Computed values

compound  symmetry  case  functional  remark  result
Sc₂Co₆B  Fm-3m, #225  Co_B⁰, 36-atom host supercell, chemical potentials taken from the elemental phases  PBEsol  doubtful: the cells may be in different spin or electronic states, so their differences needn't come from the stated change  E_form 3.07 eV
Pd₂TeSe₆ (11-20) surface  P-31m, #162  13.4 Å slab  PBEsol  -  calculated band gap 0.00 eV
CuCdAlTe₃  Cm, #8  -  HISS  -  calculated minimum vertical band gap 1.868 eV
ordered GaP₀.₆₂₅Sb₀.₃₇₅  Pm, #6  Ga_P⁰ (site 4 of 5), 32-atom host supercell, chemical potentials taken from the elemental phases  PBEsol  doubtful  E_form 1.70 eV
Li2BaAs2  I4/mmm  (100) surface, 13.5 Å film  TM  -  ionization potential 2.89 eV
Fe₃As (1 1 1) surface  Pm-3m, #221  8.3 Å slab  LDA  -  density of states N(E) averaged over approximately EF ± 0.2 eV 1.277 states/eV per atom; spin polarisation in the vicinity of the Fermi level -29.41 %; largest atomic spin magnetic moment 1.946 Bohr magnetons; magnetocrystalline anisotropy energy (MAE, easy axis positive) 0.117 meV atom⁻¹; areal magnetocrystalline anisotropy energy density of the film (easy axis positive) 1.421 mJ/m²; orbital moment of the most magnetic element 0.044 Bohr magnetons
Ti5Rh3  P4/mmm  Ta substituting for Ti (site 1 of 3), 1 in 20  r2SCAN  -  a-axis length 3.078 Å; c 12.85 Å; mean dopant–neighbour distance over the 8 closest atoms 2.674 Å; volume change per atom 0.646 %
Au₃Cu (1 0 0) surface  Pmmn, #59  11.6 Å slab  TASK  doubtful  density of states N(E) averaged over approximately EF ± 0.2 eV 0.270 states/eV per atom